Computed values

1. reaction IrCp(CO)2* → Ir(cyclo[CCHCHCHCH])(CO)2* + H* on Ir(211): r²SCAN+rVV10//rev-vdW-DF2 (remark: the same calculation in rev-vdW-DF2 missed its lab check; it probably has a faster way to split) energy of the transition state relative to the gas-phase reactant -4.82 eV
2. Al(C2H5)3* → Al(C2H5)2* + C2H5* on acac-precovered, Al-terminated θ-CuAl2(001) (1.1 acac/nm²), 1.83 nm² cell, acac: acetylacetonate: RPBE//rev-vdW-DF2 energy of the transition state relative to the gas-phase reactant 0.25 eV
3. surface reaction NH3_ads → NH2_ads + H_ads on Mo(110) with 8.0 × 10¹⁴ cm⁻² of preadsorbed O, 1.12 nm² cell: r²SCAN+rVV10//rev-vdW-DF2 (remark: the same calculation in rev-vdW-DF2 missed its lab check on clean surfaces' barriers; any barrier to entering the layer is left out) energy of the transition state relative to the gas-phase reactant -0.26 eV
4. the reaction Ni(acac)2* → Ni(CH3C(O)CC(CH3)O)(acac)* + H* on Al/Ni-terminated NiAl(110) precovered with 2.4 CH3 per nm², 1.64 nm² cell, acac: acetylacetonate: r²SCAN+rVV10//rev-vdW-DF2 (remark: the same calculation in rev-vdW-DF2 missed its lab check on clean surfaces' barriers; any barrier to entering the layer is left out) energy of the transition state relative to the gas-phase reactant -0.24 eV
5. Al(Me-amd)I2* → AlI2* + Me-amd* on Al/Co-terminated CoAl(110), Me-amd: N,N'-dimethylacetamidinate: RPBE//rev-vdW-DF2 (remark: close to its periodic image, so may depend on the cell's size; only an estimate, as no saddle converged; further bonds break past the saddle) energy of the transition state relative to the gas-phase reactant 1.54 eV
6. elementary step BH3(ad) → BH2(ad) + H(ad) on acac-modified Rh(111) (ligand density 1.3 nm⁻²), 1.57 nm² cell, acac: acetylacetonate: rev-vdW-DF2 (remark: this method missed its lab check on clean surfaces' barriers; any barrier to entering the layer is left out) energy of the transition state relative to the gas-phase reactant -2.58 eV
7. surface reaction (CH3)2NNH2(ads) → CH3N(CH2)NH2(ads) + H(ads) on Ru(0001) precovered with 1.9 ethylcyclopentadienyl groups per nm², 1.59 nm² cell: r²SCAN+rVV10//rev-vdW-DF2 (remark: the same calculation in rev-vdW-DF2 missed its lab check on clean surfaces' barriers; any barrier to entering the layer is left out) energy of the transition state relative to the gas-phase reactant -0.59 eV
8. conversion of the ring species cyclo[CH2CH2CH2CHCH]* to cyclo[CH2CH2CHCHCH]* with release of H* onto Co(0001): RPBE//rev-vdW-DF2 energy of the transition state relative to the gas-phase reactant 0.82 eV
9. the reaction SiI3N(C(CH3)(NCH3))(CH3)* → SiI2N(C(CH3)(NCH3))(CH3)* + I* on Ni-terminated δ-Ni2Si(100) (axes b < a < c): rev-vdW-DF2 (remark: this method missed its lab check) energy of the transition state relative to the gas-phase reactant -1.85 eV
10. SiHCl3* → SiHCl2* + Cl* on the Si-terminated C54-TiSi2(111) surface: r²SCAN+rVV10//rev-vdW-DF2 (remark: the same calculation in rev-vdW-DF2 missed its lab check; a lower path, on which other bonds change too, may exist) energy of the transition state relative to the gas-phase reactant 0.35 eV
11. SiH3I* → SiH2I* + H* step on ruthenium/silicon-terminated CsCl-type RuSi(110): r²SCAN+rVV10//rev-vdW-DF2 (remark: the same calculation in rev-vdW-DF2 missed its lab check; it probably has a faster way to split) energy of the transition state relative to the gas-phase reactant -1.59 eV
12. H-loss step CH3NH2* → CH3NH* + H* on the ScSi(010) slab (Sc/Si-terminated, bulk cell edges c < a < b): optB88-vdW//rev-vdW-DF2 (remark: the same calculation in rev-vdW-DF2 missed its lab check) energy of the transition state relative to the gas-phase reactant -0.20 eV
13. ligand dissociation step Pt(acac)2* → Pt(acac)* + acac* over Pt(111), acac: acetylacetonate: RPBE//rev-vdW-DF2 (remark: DFT didn't follow the whole path; the saddle is mainly another motion than the bond's breaking) energy of the transition state relative to the gas-phase reactant 1.29 eV
14. dissociation of Si3H8* into SiH3SiH2SiH2* and H* on Si-terminated hexagonal MoSi2(10-11): RPBE//rev-vdW-DF2 (remark: the saddle has no imaginary mode on a rigid slab; the saddle is mainly another motion than the bond's breaking) energy of the transition state relative to the gas-phase reactant 0.72 eV
15. elementary step CH3CH2CH2CH3* → CH3CH2CH2CH2* + H* at the Al/Ir-terminated (110) surface of IrAl: RPBE//rev-vdW-DF2 energy of the transition state relative to the gas-phase reactant 1.13 eV
16. reaction Co(acac)3* → Co(CH3C(O)CHC(CH2)O)(acac)2* + H* on Si-terminated CoSi2(111), acac: acetylacetonate: RPBE//rev-vdW-DF2 energy of the transition state relative to the gas-phase reactant 2.49 eV
17. dissociation of adsorbed SiBr3CH3 into adsorbed SiBr3 and CH3 on the Si-terminated (112) surface of tetragonal WSi2: RPBE//rev-vdW-DF2 energy of the transition state relative to the gas-phase reactant 1.85 eV